Calculated properties

Within PBEsol, a neutral Sn vacancy ($\mathrm{V_{Sn}}$) (site 1 of 6) in SiSn (P1, no. 1) (24-atom cell, Si-rich) (remark: doubtful) is found to have an E$_{form}$ of 1.55 eV. A (110)-oriented surface of fluorite-type H$_2$Sc (10.0 Å film) was studied in WC (remark: doubtful: it includes the strain energy of another functional's geometry), where its surface formation energy equals 1.40 J/m^2. Within SCAN, a thin film exposing the (010) face of O$_2$Si (about 9 Å thick, with Se for the outermost O) is found to have an ionization potential (IP) of 5.95 eV. The (001) surface of Li2TiF6 (P42/mnm) (13.4 Å film) was studied in LDA, where its surface formation energy equals 0.49 J/m^2. Within LDA, a (001)-oriented surface of Ge$_3$NbSi$_3$Ta$_2$ (C2, no. 5) (6.7 Å film) (remark: doubtful: it includes the strain energy of another functional's geometry) is found to have a surface formation energy of 2.45 J/m^2. When OSn (P4/nmm) is measured, the electron affinity is 3.8 eV (printed film about 4 nm thick, UPS). A nanosheet of tetragonal OSn (1 layer) was studied in PBE+D3(BJ), where its CBM depth below vacuum equals 2.39 eV. Within rev-vdW-DF2, a (001)-oriented surface of PY (Fm$\bar{3}$m, no. 225) (14.0 Å film) (remark: doubtful: it includes the strain energy of another functional's geometry) is found to have a surface formation energy of 0.96 J/m^2. A (10$\bar{1}$0)-oriented surface of CrGeTe$_2$ (P$\bar{3}$m1, no. 164) (10.8 Å film) was studied in PBE, where its net magnetic moment μ equals 1.00 μB/atom.